half-Heusler hafnium nickel tin (F-43m), temperature: 300 by Boltzmann equation in the hybrid HSE06 → direction-averaged lattice thermal conductivity κ<sub>lat</sub> at room temperature from the HSE06 phonon BTE 18.84 W/m-K, HSE06 Boltzmann-transport lattice thermal conductivity κ<sub>l</sub> along the poorest-conducting direction at room temperature 18.84 W/m-K, anisotropy factor κ<sub>lat</sub>(max)/κ<sub>lat</sub>(min) at room temperature from the BTE with the HSE06 hybrid functional 1.00, mean frequency-normalised phonon linewidth at room temperature from HSE06 Boltzmann transport 0.52 %, HSE06 BTE fraction of phonon thermal conductivity arising from intermode tunneling at room temperature 0.39 % [experiment: thermal conductivity 6.7 W/(m K) (half-Heusler, 298 K)]
Ni4GeSi3 (P21/m) by r²SCAN → E<sub>f</sub> -0.41 eV atom⁻¹
YPt<sub>2</sub>Si (Pnma) by r²SCAN → calculated density 12.07 g/cm^3, E<sub>compound</sub> − E<sub>competing</sub> phases -3 meV per atom, cohesive energy (E<sub>coh</sub>) 6.28 eV atom⁻¹, D(E<sub>F</sub>) 0.37 per eV per atom
L21 Au<sub>2</sub>HfIn by GGA-PBEsol → net spin moment 0.00 μ_B/atom